Simulation summary

Q: What does r2SCAN+rVV10 give for the 180° domain wall on (110) in polar orthorhombic (Pca21) HfO2 (with the tetragonal pattern reversed and the polar layers in register) (remark: not checked against measurements; the true top may be higher)?
A: The barrier for the whole wall to move one step (with oxygen crossing the cation plane) is 47.7 mJ/m² and the field that removes the barrier for the whole wall to move at 0 K (with oxygen crossing the cation plane) is 5.8 MV/cm.

Q: What does HSE06 on r2SCAN+rVV10 geometries give for the 180° wall between polar domains on the (10-10) plane of wurtzite BN (zigzag domain wall with the IDB* atomic structure) (remark: not checked against measurements; the path didn't fully converge)?
A: The barrier for the whole wall to move one step is 1700.5 mJ/m².

Q: What does HSE06 on r2SCAN+rVV10 geometries give for the 180° domain wall on the (100) plane in tetragonal PbTiO3 (biaxially strained by +1% in the plane perpendicular to the polarization) (remark: not checked against measurements; may not be converged with the cell's length)?
A: The barrier for the whole wall to move one step is 90.4 mJ/m².